{"compound": "monoclinic Cs2Co2O5", "space_group": "C2/m", "method": "r2SCAN+U", "ΔH_f [eV per atom]": -1.1}
{"compound": "tetragonal Rb6Cr5S8", "space_group": "I4mm", "method": "r2SCAN", "remark": "the magnetic order is undecided", "largest atomic magnetic moment [Bohr magnetons]": 3.13, "saturation magnetisation μ_0M_s [T]": 0.09}
{"compound": "rhombohedral VCrH2", "space_group": "R-3m", "system": "spin-paired calculation", "method": "r2SCAN", "G-modulus [GPa]": 40, "modulus of elasticity in tension [GPa]": 114}
{"compound": "Au2Se", "space_group": "Pn-3m", "method": "r2SCAN+rVV10", "calculated band gap [eV]": 2.2}
{"compound": "hexagonal Sc2Zr3Si3", "space_group": "P63/mcm", "method": "PBE", "mass density [g/cm^3]": 4.86, "decomposition energy (negative if stable) [meV per atom]": 19, "cohesive energy [eV per atom]": 5.87, "DOS(E_F) [per eV per atom]": 0.44}
{"compound": "tetragonal Ir2ReO6", "space_group": "P42/mnm", "method": "a test of r2SCAN's magnetic order (no splitting calculated)", "mean AM spin splitting at the HSE06 level [eV]": 0.000}
{"compound": "monoclinic Nb2S2F", "space_group": "C2/m", "system": "spin-paired calculation", "method": "PBE", "mass density [g/cm^3]": 5.45, "cohesive energy [eV per atom]": 5.69, "DOS(E_F) [per eV per atom]": 0.29}
{"compound": "orthorhombic YSc5Si4", "space_group": "Amm2", "method": "PBE", "net magnetic moment μ [Bohr magnetons per atom]": 0.0}